Simulation summary

r2SCAN+rVV10 gives a shorted capacitor of wurtzite Al0.67Sc0.33N (0001) between Ti-ended TiN(111) electrodes (8 cation planes thick, ordered alloy with zigzag chains of the rarer cation, rock-salt TiN strained to fit the film, abrupt single-domain model, with 1 N removed and 1 O added for each outermost cation at its top interface, polarized away from the top interface) (remark: not checked against measurements; the electrode is strained by up to 5.6%) a change in electron barrier height at the top interface relative to the stoichiometric interface of 0.34 eV.
one-shot HSE06 on r2SCAN+rVV10 orbitals and geometries gives an unsupported (0001) nanosheet of 7 cation layers taken from the wurtzite polymorph of AlN (P6_3mc) (2×2 supercell, 3 OH⁻ added on the face P points toward and 3 H⁺ on the opposite face, 1 substitutional In_Al per 33 Å² in the outermost cation layer of the face P points toward) (remark: not checked against measurements) a solution energy (taking up wurtzite InN and giving off wurtzite AlN) of -0.450 eV per In.
binary-encounter-Bethe (BEB) theory on G0W0 levels//ωB97X-D3(BJ) predicts that gaseous [ZnF2]2 (name: zinc difluoride dimer) (remark: not checked against measurements) has an ionization rate constant Kiz for Maxwellian electrons at Te = 2 eV of 3.4e-17 m³/s, an ionization rate constant Kiz for Maxwellian electrons at Te = 3 eV of 5.2e-16 m³/s, an ionization rate constant Kiz for Maxwellian electrons at Te = 5 eV of 5.5e-15 m³/s and an ionization rate constant Kiz for Maxwellian electrons at Te = 10 eV of 4.2e-14 m³/s.
rev-vdW-DF2 gives C2 on Al-terminated D0₂₃-ZrAl3(110) (remark: this method missed its lab check) a ΔE_form (ref. CH4(g) and H2(g)) of 3.69 eV.
r²SCAN predicts that Zn solute in TiSi (space group Pnma, #62) (element-rich limits at μi = μi(pure element) or where a vacancy formation energy reaches zero, other compounds neglected) (remark: this method missed its lab check) has a Ti-rich equilibrium activation enthalpy of diffusion via V_Si, with its most stable site as the zero of energy of 4.26 eV and an equilibrium activation energy Q for diffusion via Si vacancies in the Si-rich limit, measured from its lowest-energy site of 5.87 eV.
RPBE//rev-vdW-DF2 gives the decomposition of surface-bound H2O to surface-bound OH and H on Si-terminated PtSi(011) (b < a < c) bearing an Si precoverage of 15.8 per nm² (cell cross-section 1.58 nm^2) (remark: not checked against measurements; the surface itself rearranges; the layer rearranges into a lower form than its reference; an adsorbed state may be short-lived; the search may have missed a lower arrangement of the layer) a reaction energy at infinite separation of the adsorbed species of -1.55 eV.
LAK on r2SCAN geometries predicts that an O atom (bonded to 2 Ga and 1 Zn; 3.06 Å from the defect) at interstitial H (charge -1; as H on metal; nearest metals Ga at 1.5 Å, Ga at 2.6 Å, Ga at 2.8 Å, Ga at 3.4 Å and Zn at 3.4 Å) in amorphous multicomponent oxide with In, Ga and Zn cations in a mole ratio of 1:2:1 (remark: such values missed their lab check; a learned potential made the glass; usually not the lowest form at this charge; includes a lasting rearrangement of the glass) has a ¹⁷O quadrupole coupling C_Q (eQV_zz/h) of 4.31 MHz.
HSE06 at r2SCAN's lattice predicts that Sc_Ga-Be_Ga in wurtzite GaN (charge 0, Cs symmetry, local vibrational mode: the highest of 5) has a vibrational frequency in the harmonic approximation of 817 cm⁻¹.
optB88-vdW//rev-vdW-DF2 gives the dissociation step H2(a) → 2 H(a) over Mo(321) with an adlayer of 3.0 (CH3)3CN per nm² (cell cross-section 1.67 nm^2) (remark: not checked against measurements; the layer rearranges into a higher form than its reference, and a lower one may exist; an adsorbed state may be short-lived; it may split as it lands; the layer has a lower arrangement that the search missed; the search may have missed a lower arrangement of the layer) a reaction energy at infinite separation of the adsorbed species of -1.52 eV.
CCSD(T)//ωB97X-D3(BJ) gives gaseous BMe2(Me-amd) (name: (N,N'-dimethylacetamidinato)dimethylborane) (remark: not checked against measurements; the ion is at best metastable) an E(neutral) − E(anion) at the anion's equilibrium geometry of 0.45 eV.
r²SCAN gives Ga at the Σ5 (001) twist grain boundary in fcc Cu (most stable site, one solute atom per 0.64 nm²) a nearest Cu neighbor distance of the Ga solute of 2.62 Å, a net atomic charge of the Ga solute (Bader) of 0.27 e and a volume of the Voronoi polyhedron around the Ga solute of 13.3 Å3.
PBEsol ΔSCF on r2SCAN geometries predicts that Si_C-Al_Si in 4H-SiC (space group P63mc, #186) (4H polytype, charge +1, on the Si site with 4 C at 1.88 to 1.89 Å and the C site with 4 Si at 1.89 Å, atom: C with 3 Si at 1.86 to 1.92 Å and 1 Al at 1.92 Å, 1.9 Å from the defect) (remark: such values missed their lab check) has a C 1s core-level shift relative to the same site in the perfect crystal of 0.06 eV and a C 1s core-level shift with respect to the site-averaged pristine bulk value of 0.03 eV.
CCSD(T)//ωB97X-D3(BJ) predicts that the gas-phase ion-pair formation e⁻ + CoH(chd) → CoH⁻ + chd⁺ + e⁻ (chd: 1,3-cyclohexadiene) (remark: not checked against measurements; spin-contaminated; a ground state's spin is unsure) has a thermodynamic energy threshold E_thr at 0 K of 9.59 eV.
harmonic transition-state theory on rev-vdW-DF2 gives the surface reaction Al(C2H5)3Cl* + NiCl* ⟶ Al(C2H5)2Cl* + Ni(C2H5)Cl* on the Al-terminated NiAl(100) slab (remark: this method missed its lab check on barriers; the saddle is only one stage's, and another may be higher; DFT didn't follow the whole path) a 200 °C forward rate constant per site at unit coverages, log10(k/s⁻¹) of 6.7, a 300 °C forward rate constant per site at unit coverages, log10(k/s⁻¹) of 7.7, a 400 °C forward rate constant per site at unit coverages, log10(k/s⁻¹) of 8.4 and a log10 of the backward rate constant in site⁻¹ s⁻¹ at 300 °C and unit coverages of 1.4.
ωB97M-V//ωB97X-D3(BJ) gives gaseous Nb(tBu)Cl4 (name: (tert-butyl)tetrachloroniobium) a C 2p character of the orbital vacated on vertical ionization of 46 %, a Nb 4d character of the orbital vacated on vertical ionization of 22 %, a H 1s character of the orbital vacated on vertical ionization of 14 %, a Cl 3p character of the orbital vacated on vertical ionization of 12 % and an rms radius of the hole orbital for vertical ionization of 2.0 Å.
DD-r2SCAN gives Cu on Cd's site in zinc-blende CdTe (space group F-43m) (net spin 1 μB at charge 0 and 0 μB at charge -1) (remark: such values missed their lab check) a FWHM at 0 K of the luminescence from electron capture by a centre of charge 0 of 0.10 eV and a PL FWHM (0 K, hole capture, initial charge -1) of 0.08 eV.
LDA on r2SCAN+rVV10 geometries gives a vacuum-separated Hf0.5Zr0.5O2 (001) slab containing 6 cation layers and constructed from the monoclinic structure (space group P21/c) (Hf and Zr in alternate planes, 2×1 cell, bare, doped with 1 N for O and 1 F for O per 53 Å² cell, dopants in the second cation layer at the face with the lower vacuum level before doping) (remark: not checked against measurements) an E_sol, N from HF and NH3, H2O given off of 1.748 eV per N and a change with doping in E_vac(high) − E_vac(low), with high and low denoting the faces as ranked before doping of 0.36 eV.
TASK gives N-on-O substitutional defect near the amorphous HfO2/amorphous InGa3Zn2O8 heterointerface (1.9 Å from interface 1 in a-HfO2, coordinated by 3 Hf and 1 Zn) (remark: one site in one model; includes a wider rearrangement of the stack; not converged with the cell's size; the same calculation in HSE06 missed its lab check) an effective correlation energy U_eff at charge state +4 of 1.08 eV, an effective correlation energy U_eff at charge state +3 of -0.01 eV and an effective correlation energy U_eff at charge state +2 of -0.92 eV.
RPBE on rescaled r2SCAN geometries gives a free-standing (110) nanofilm (thickness 0.64 nm) of AlOs (space group Pm-3m, #221) (3 atomic layers thick, [001] transport direction, T = 300 K) (remark: not checked against measurements) a G_ball/W of 10.3 G₀/nm, an area-specific ballistic conductance G_bal/A of 1.24 ×10¹⁵ S/m², a ballistic conductance per area normalized to the bulk value of 1.00 and a σ/σ_bulk (same constant τ) of 0.584.
r²SCAN gives a Ga atom (bonded to 4 O; 3.18 Å from the defect) at interstitial H (charge +1; as a hydroxyl; nearest metals Ga at 2.3 Å, Ga at 2.4 Å, Ga at 2.4 Å, Ga at 2.5 Å and Ga at 2.9 Å) in amorphous Ga2O3 (remark: such values missed their lab check; a learned potential made the glass) a ⁷¹Ga quadrupolar coupling constant C_Q of 24.8 MHz and a η (EFG) of 0.30.
r²SCAN predicts that an O_i center in NbN (space group P-6m2, #187) (1 bar O2 atmosphere, in the absence of compound formation) (remark: not checked against measurements) has a base-10 logarithm of the solid solubility of oxygen at 100 °C in atoms per matrix atom of -8.1, a base-10 logarithm of the solid solubility of oxygen at 400 °C in atoms per matrix atom of -6.9 and a base-10 logarithm of the solid solubility of oxygen at 800 °C in atoms per matrix atom of -6.3.
r²SCAN gives the nearest metal to an H on metal at an O vacancy holding one H (charge -1; with two electrons trapped on metals) in amorphous multicomponent oxide with In, Ga and Zn cations in a mole ratio of 2:3:1 (remark: such values missed their lab check, which had only other elements; a learned potential made the glass; most sites are probably less stable than at charge +1) a mean abs(C_Q) of ¹¹⁵In over 5 sites where the atom is In of 329 MHz, a lower end of the range of ¹¹⁵In C_Q magnitudes at 5 indium sites of 192 MHz, a magnitude of the ¹¹⁵In NQCC C_Q, highest of 5 In-occupied sites of 446 MHz and a variability (1 SD) in the magnitude of the ¹¹⁵In QCC (C_Q) across 5 In-occupied sites of 93 MHz.
LAK on r2SCAN geometries gives an O atom (bonded to 1 In and 2 Ga; 3.46 Å from the defect) at an O vacancy with one H 2.3 Å away (charge -1; as H on metal; the missing O was bonded to 1 In, 1 Ga and 1 Zn; the metals nearest to the vacant site are Ga at 1.6 Å, In at 1.8 Å, Zn at 2.6 Å, Zn at 2.9 Å and Ga at 3.4 Å) in amorphous multicomponent oxide with In, Ga and Zn cations in a mole ratio of 2:1:1 (remark: such values missed their lab check; a learned potential made the glass; metals trap two of the electrons, and in HSE06 such forms are almost never as stable as charge +1) a ¹⁷O quadrupole coupling C_Q (eQV_zz/h) of 4.79 MHz.
HSE06 on r2SCAN geometries gives a Zn atom (bonded to 4 O; 2.82 Å from the defect) at interstitial H (charge -1; as a hydroxyl; nearest metals Ga at 2.3 Å, Zn at 2.5 Å, In at 2.6 Å, In at 2.8 Å and Zn at 2.8 Å) in amorphous multicomponent oxide with In, Ga and Zn cations in a mole ratio of 3:1:2 (remark: such values missed their lab check; a learned potential made the glass; it may ionize in a larger cell; metals trap two of the electrons, and in HSE06 such forms are almost never as stable as charge +1) a nuclear quadrupole coupling constant C_Q of ⁶⁷Zn of 12.2 MHz.